| Compound | Space group | System | Method | Remark | Result |
|---|---|---|---|---|---|
| zinc-blende Si0.5Ge0.5 | - | C interstitial, an ordered alloy, charge +1, C2v symmetry, atom: the defect's C, with 2 Si and 1 Ge as neighbours | DFT-r2SCAN | - | on-site IFC along the stiffest principal axis (rest of the lattice fixed) 28.4 eV/Å²; on-site IFC (intermediate axis, other atoms fixed) 20.5 eV/Å²; on-site IFC (softest axis, other atoms fixed) 3.50 eV/Å² |
| m-zirconia | - | C–Mg complex (C_O–Mg_Zr), charge +2, at a 3-fold site of O, C1 symmetry, atom: the defect's C, with 2 O, 1 Mg and 2 Zr as neighbours | DFT-r2SCAN | - | on-site IFC along the stiffest principal axis (rest of the lattice fixed) 49.6 eV/Å²; on-site IFC (intermediate axis, other atoms fixed) 34.7 eV/Å²; on-site IFC (softest axis, other atoms fixed) 12.0 eV/Å² |
| InGaZnO4 | P2/m | Al on Ga's site next to N on O's site, Ga and Zn ordered in rows, charge +2, C1 but nearly Cs symmetry, atom: the defect's N, with 1 O, 1 Al and 2 Zn as neighbours | DFT-r2SCAN | the defect has a further local mode, which wasn't calculated | on-site IFC along the stiffest principal axis (rest of the lattice fixed) 28.4 eV/Å²; on-site IFC (intermediate axis, other atoms fixed) 21.6 eV/Å²; on-site IFC (softest axis, other atoms fixed) 7.00 eV/Å² |
| Si2N2O | Cmc21 | interstitial H next to interstitial H, charge 0, Cs symmetry, atom: one of the defect's two H, with 1 H as neighbours | DFT-r2SCAN | - | on-site IFC along the stiffest principal axis (rest of the lattice fixed) 37.9 eV/Å²; on-site IFC (intermediate axis, other atoms fixed) 0.85 eV/Å²; on-site IFC (softest axis, other atoms fixed) 0.82 eV/Å²; EZP(H) − EZP(D) in the harmonic approximation 59 meV |
| diamond cubic silicon | Fd-3m, cubic | C–Cr complex (C_Si–Cr_i), charge 0, Cs symmetry, atom: the defect's C, with 3 Si and 1 Cr as neighbours | DFT-r2SCAN | further local modes may be missing | on-site IFC along the stiffest principal axis (rest of the lattice fixed) 20.3 eV/Å²; on-site IFC (intermediate axis, other atoms fixed) 14.8 eV/Å²; on-site IFC (softest axis, other atoms fixed) 6.54 eV/Å² |
| HfO2 | Pca21 | N on O's site next to interstitial H, charge -2, at a 4-fold site of O, C1 symmetry, atom: the defect's H, with 3 Hf and 5 O as neighbours | DFT-r2SCAN | - | on-site IFC along the stiffest principal axis (rest of the lattice fixed) 8.78 eV/Å²; on-site IFC (intermediate axis, other atoms fixed) 6.07 eV/Å²; on-site IFC (softest axis, other atoms fixed) 4.15 eV/Å²; EZP(H) − EZP(D) in the harmonic approximation 69 meV |
| bixbyite indium oxide | Ia-3, cubic | N–vacancy complex (N_O–V_In), charge +2, C1 symmetry, atom: the defect's N, with 2 O as neighbours | DFT-r2SCAN | the defect has a further local mode, which wasn't calculated | on-site IFC along the stiffest principal axis (rest of the lattice fixed) 52.5 eV/Å²; on-site IFC (intermediate axis, other atoms fixed) 48.4 eV/Å²; on-site IFC (softest axis, other atoms fixed) 2.14 eV/Å² |
| diamond-cubic germanium | Fd-3m, cubic | H interstitial, at the measured lattice, charge +1, D3d symmetry, atom: the defect's H, with 2 Ge as neighbours | DFT-r2SCAN | - | on-site IFC along the stiffest principal axis (rest of the lattice fixed) 14.0 eV/Å²; on-site IFC (intermediate axis, other atoms fixed) 0.41 eV/Å²; on-site IFC (softest axis, other atoms fixed) 0.38 eV/Å²; EZP(H) − EZP(D) in the harmonic approximation 47 meV |
| zircon-type hafnium silicate | - | B–H complex (B_Si–H_i), charge 0, C1 symmetry, atom: the defect's B, with 3 O as neighbours | DFT-r2SCAN | - | on-site IFC along the stiffest principal axis (rest of the lattice fixed) 46.6 eV/Å²; on-site IFC (intermediate axis, other atoms fixed) 36.4 eV/Å²; on-site IFC (softest axis, other atoms fixed) 13.4 eV/Å² |
| 2H-tungsten diselenide | - | H–H complex (H_i–H_i), 2H polytype, at the measured lattice, charge 0, Ci but nearly C2h symmetry, atom: one of the defect's two H, with 1 H as neighbours | DFT-r2SCAN | - | on-site IFC along the stiffest principal axis (rest of the lattice fixed) 32.7 eV/Å²; on-site IFC (intermediate axis, other atoms fixed) 1.20 eV/Å²; on-site IFC (softest axis, other atoms fixed) 0.73 eV/Å²; EZP(H) − EZP(D) in the harmonic approximation 58 meV |
| CuAu-I ordered In0.5Ga0.5As | - | Si–H complex (Si_Ga–H_i), In and Ga in alternate (001) planes (the real alloy is mostly random), charge 0, Cs symmetry, atom: the defect's Si, with 1 H and 4 As as neighbours | DFT-r2SCAN | - | on-site IFC along the stiffest principal axis (rest of the lattice fixed) 14.4 eV/Å²; on-site IFC (intermediate axis, other atoms fixed) 12.8 eV/Å²; on-site IFC (softest axis, other atoms fixed) 12.3 eV/Å² |
| 4H-silicon carbide | P63mc, hexagonal | O–O complex (O_C–O_C), 4H polytype, charge 0, C1 symmetry, atom: the defect's O with the shorter distance to its nearest Si, with 2 Si as neighbours | DFT-r2SCAN | - | on-site IFC along the stiffest principal axis (rest of the lattice fixed) 39.1 eV/Å²; on-site IFC (intermediate axis, other atoms fixed) 13.5 eV/Å²; on-site IFC (softest axis, other atoms fixed) 5.42 eV/Å² |